DFT results

WC gives the Se<sub>P</sub> defect (next to 3 Ba and 6 Li) in BaLiP (P31m) (1-in-9 replacement) (remark: doubtful: it includes the strain energy of another functional's geometry) a substitution energy E<sub>sub</sub> of -0.5 eV.
MS2 predicts that the Ge<sub>P</sub> defect in rock-salt PSn (Fm-3m) (1-in-16 replacement) (remark: doubtful: it includes the strain energy of another functional's geometry) has a substitution energy E<sub>sub</sub> of 0.3 eV.
SevenNet-l3i5 (machine-learned potential) gives the Cu<sub>Zn</sub> defect in ordered ZnGa<sub>0.5</sub>Al<sub>1.5</sub>O<sub>4</sub> (R-3m) (1-in-4 replacement) a substitution energy E<sub>sub</sub> of 2.6 eV.
GGA-PBEsol predicts that the In<sub>Sn</sub> defect (site 2 of 2) in ordered Sn<sub>0.2</sub>Ge<sub>0.2</sub>Si<sub>0.6</sub> (R3m) (1-in-6 replacement) (remark: doubtful: it relaxed to a cell whose proportions differ from the given one's by over 8%) has a substitution energy E<sub>sub</sub> of 0.4 eV.
PET-OMAD-S (machine-learned potential) gives the Bi<sub>Sn</sub> defect (site 2 of 2) in ordered PbSn<sub>2</sub>Se<sub>1.5</sub>Te<sub>1.5</sub> (P2/m) (1-in-8 replacement) a substitution energy E<sub>sub</sub> of 0.4 eV.
GGA-PBE predicts that Ni substituting for Zn (site 2 of 6) in MgZn3O4 (Pm) (1 in 12) (remark: doubtful: it includes the strain energy of another functional's geometry) has a substitution energy E<sub>sub</sub> of 2.1 eV.
GGA-PBE gives the Zn<sub>Cu</sub> defect in AgCuMg<sub>2</sub>Sb<sub>2</sub> (R3m) (1-in-4 replacement) a substitution energy E<sub>sub</sub> of 0.6 eV.
LAK gives the Sc<sub>Al</sub> defect (site 2 of 2) in Al<sub>2</sub>Ga<sub>3</sub>InN<sub>6</sub> (Pm) (1-in-4 replacement) (remark: doubtful: it includes the strain energy of another functional's geometry) a substitution energy E<sub>sub</sub> of -0.1 eV.
PET-OMat-S (machine-learned potential) gives the Mn<sub>Mo</sub> defect (next to 1 Mo, 4 Si, 6 Ta and 4 Zr) in Mo<sub>2</sub>Si<sub>4</sub>Ta<sub>3</sub>Zr<sub>3</sub> (Amm2) (1-in-4 replacement) a substitution energy E<sub>sub</sub> of 0.8 eV.
DFT-LDA gives the Al<sub>Sn</sub> defect in ordered Sn<sub>0.25</sub>Si<sub>0.75</sub> (R3m) (1-in-7 replacement) a substitution energy E<sub>sub</sub> of 0.0 eV.
GGA-PBE predicts that Se substituting for Br in RbSn2AsBr2 (P-6m2) (1 in 8) (remark: doubtful) has a substitution energy E<sub>sub</sub> of 1.0 eV.
GGA-PBEsol gives the Se<sub>N</sub> defect (site 1 of 6) in AlIn<sub>5</sub>N<sub>6</sub> (P3m1) (1-in-18 replacement) a substitution energy E<sub>sub</sub> of 0.7 eV.
GGA-PBEsol predicts that Ga substituting for Mg in Mg4TeO7 (F-43m) (1 in 8) (remark: doubtful) has a substitution energy E<sub>sub</sub> of 1.1 eV.
SevenNet-0 (machine-learned potential) predicts that Co substituting for Pt (next to 2 Ge, 2 Ni, 2 Pt and 4 Si) in PtNiGeSi (Pm) (1 in 8) has a substitution energy E<sub>sub</sub> of 0.5 eV.
MACE-MPA-0 (machine-learned potential) gives Nd substituting for La in La2BiO2 (I4/mmm) (1 in 10) a substitution energy E<sub>sub</sub> of 0.1 eV.
MACE-MPA-0 (machine-learned potential) predicts that the Bi<sub>Sb</sub> defect in FeSb<sub>3</sub> skutterudite (1-in-24 replacement) has a substitution energy E<sub>sub</sub> of 0.4 eV.
DFT-LDA gives the In<sub>Nb</sub> defect in NbS<sub>2</sub>Se<sub>2</sub>W (P3m1) (1-in-4 replacement) (remark: doubtful: it includes the strain energy of another functional's geometry) a substitution energy E<sub>sub</sub> of 4.0 eV.
GGA-PBEsol predicts that Cl substituting for O (next to 2 Si and 1 Zn) in ZnSiO3 (C2/m) (1 in 18) (remark: doubtful: it includes the strain energy of another functional's geometry) has a substitution energy E<sub>sub</sub> of 4.6 eV.
GGA-PBE predicts that the Fe<sub>Ga</sub> defect (next to 1 As and 3 Sb) in AlAs<sub>2</sub>Ga<sub>2</sub>Sb (P3m1) (1-in-8 replacement) (remark: doubtful) has a substitution energy E<sub>sub</sub> of 1.4 eV.
PET-OMAD-S+D3(BJ) (machine-learned potential) predicts that the Se<sub>S</sub> defect in Hg<sub>3</sub>S<sub>2</sub>Te (C2) (1-in-8 replacement) has a substitution energy E<sub>sub</sub> of 0.2 eV.
revTPSS predicts that Te substituting for S (site 2 of 4) in NbW2SnS8 (P-6m2) (1 in 24) (remark: doubtful: it includes the strain energy of another functional's geometry) has a substitution energy E<sub>sub</sub> of 1.0 eV.
r2SCAN+rVV10 predicts that the Bi<sub>Sn</sub> defect in Ge<sub>2</sub>O<sub>6</sub>Sn (C2/c) (1-in-4 replacement) (remark: doubtful: it includes the strain energy of another functional's geometry) has a substitution energy E<sub>sub</sub> of 2.9 eV.
SevenNet-0 (machine-learned potential) gives the K<sub>Sr</sub> defect in CuO<sub>2</sub>Sr (Cmcm) (1-in-8 replacement) a substitution energy E<sub>sub</sub> of 2.8 eV.
MACE-MPA-0+D3(BJ) (machine-learned potential) predicts that the Cl<sub>S</sub> defect (site 3 of 5) in ordered Hf<sub>0.75</sub>Zr<sub>0.25</sub>S<sub>1.25</sub>Se<sub>0.75</sub> (Pm) (1-in-10 replacement) has a substitution energy E<sub>sub</sub> of -0.4 eV.